{"formula": "Mn₃Co₄Al", "sg": "Im3̄m, cubic", "xc": "DFT-r2SCAN", "spin polarisation of the current, negative for the minority spin [%]": 88, "lowest plasma frequency of any direction [eV]": 4.04, "highest plasma frequency of any direction [eV]": 4.04, "resistivity times mean free path [10⁻¹⁶ Ω m²]": 12.0, "resistivity times mean free path, along the best axis [10⁻¹⁶ Ω m²]": 12.0, "resistivity times mean free path, along the worst axis [10⁻¹⁶ Ω m²]": 12.0}
{"formula": "Heusler Co₂NbAl", "sg": "Fm3̄m, cubic", "xc": "DFT-r2SCAN", "spin polarisation of the current, negative for the minority spin [%]": 100, "lowest plasma frequency of any direction [eV]": 3.03, "highest plasma frequency of any direction [eV]": 3.03, "resistivity times mean free path [10⁻¹⁶ Ω m²]": 25.9, "resistivity times mean free path, along the best axis [10⁻¹⁶ Ω m²]": 25.9, "resistivity times mean free path, along the worst axis [10⁻¹⁶ Ω m²]": 25.9}
{"formula": "Fe₂Co₃Al", "sg": "P3̄m1, trigonal", "xc": "DFT-r2SCAN", "spin polarisation of the current, negative for the minority spin [%]": 100, "lowest plasma frequency of any direction [eV]": 4.80, "highest plasma frequency of any direction [eV]": 5.88, "resistivity times mean free path [10⁻¹⁶ Ω m²]": 15.4, "resistivity times mean free path, along the best axis [10⁻¹⁶ Ω m²]": 13.8, "resistivity times mean free path, along the worst axis [10⁻¹⁶ Ω m²]": 19.9}
{"formula": "Fe₂Co₃Ge", "sg": "P3̄m1, trigonal", "xc": "DFT-r2SCAN", "spin polarisation of the current, negative for the minority spin [%]": 95, "lowest plasma frequency of any direction [eV]": 4.79, "highest plasma frequency of any direction [eV]": 5.48, "resistivity times mean free path [10⁻¹⁶ Ω m²]": 15.3, "resistivity times mean free path, along the best axis [10⁻¹⁶ Ω m²]": 13.7, "resistivity times mean free path, along the worst axis [10⁻¹⁶ Ω m²]": 20.0}
{"formula": "LiNi4Ge2", "sg": "P42/mnm", "xc": "DFT-r2SCAN", "spin polarisation of the current, negative for the minority spin [%]": 0.00, "lowest plasma frequency of any direction [eV]": 3.37, "highest plasma frequency of any direction [eV]": 5.50, "resistivity times mean free path [10⁻¹⁶ Ω m²]": 12.8, "resistivity times mean free path, along the best axis [10⁻¹⁶ Ω m²]": 7.6, "resistivity times mean free path, along the worst axis [10⁻¹⁶ Ω m²]": 19.4}
{"formula": "CaNi3", "sg": "R-3m", "xc": "DFT-r2SCAN", "spin polarisation of the current, negative for the minority spin [%]": 15, "lowest plasma frequency of any direction [eV]": 2.69, "highest plasma frequency of any direction [eV]": 3.28, "resistivity times mean free path [10⁻¹⁶ Ω m²]": 16.0, "resistivity times mean free path, along the best axis [10⁻¹⁶ Ω m²]": 14.6, "resistivity times mean free path, along the worst axis [10⁻¹⁶ Ω m²]": 19.7}
{"formula": "B2 YRh", "sg": "Pm3̄m, cubic", "xc": "DFT-r2SCAN", "spin polarisation of the current, negative for the minority spin [%]": 0.00, "lowest plasma frequency of any direction [eV]": 4.60, "highest plasma frequency of any direction [eV]": 4.60, "resistivity times mean free path [10⁻¹⁶ Ω m²]": 14.8, "resistivity times mean free path, along the best axis [10⁻¹⁶ Ω m²]": 14.8, "resistivity times mean free path, along the worst axis [10⁻¹⁶ Ω m²]": 14.8}
{"formula": "Ti2Nb5Mo4", "sg": "C2/m", "xc": "DFT-r2SCAN", "spin polarisation of the current, negative for the minority spin [%]": 0.00, "lowest plasma frequency of any direction [eV]": 4.60, "highest plasma frequency of any direction [eV]": 6.34, "resistivity times mean free path [10⁻¹⁶ Ω m²]": 7.6, "resistivity times mean free path, along the best axis [10⁻¹⁶ Ω m²]": 5.4, "resistivity times mean free path, along the worst axis [10⁻¹⁶ Ω m²]": 10.3}
{"formula": "LuRh7", "sg": "Fm-3m", "xc": "DFT-r2SCAN", "spin polarisation of the current, negative for the minority spin [%]": 0.00, "lowest plasma frequency of any direction [eV]": 6.74, "highest plasma frequency of any direction [eV]": 6.74, "resistivity times mean free path [10⁻¹⁶ Ω m²]": 6.2, "resistivity times mean free path, along the best axis [10⁻¹⁶ Ω m²]": 6.2, "resistivity times mean free path, along the worst axis [10⁻¹⁶ Ω m²]": 6.2}
{"formula": "ThFe₃Al₂", "sg": "P6/mmm, hexagonal", "xc": "DFT-r2SCAN", "spin polarisation of the current, negative for the minority spin [%]": 0.00, "lowest plasma frequency of any direction [eV]": 2.71, "highest plasma frequency of any direction [eV]": 3.59, "resistivity times mean free path [10⁻¹⁶ Ω m²]": 16.1, "resistivity times mean free path, along the best axis [10⁻¹⁶ Ω m²]": 11.9, "resistivity times mean free path, along the worst axis [10⁻¹⁶ Ω m²]": 19.6}
{"formula": "NbRh", "sg": "P4/mmm", "xc": "DFT-r2SCAN", "spin polarisation of the current, negative for the minority spin [%]": 0.00, "lowest plasma frequency of any direction [eV]": 7.62, "highest plasma frequency of any direction [eV]": 7.81, "resistivity times mean free path [10⁻¹⁶ Ω m²]": 5.8, "resistivity times mean free path, along the best axis [10⁻¹⁶ Ω m²]": 5.7, "resistivity times mean free path, along the worst axis [10⁻¹⁶ Ω m²]": 5.9}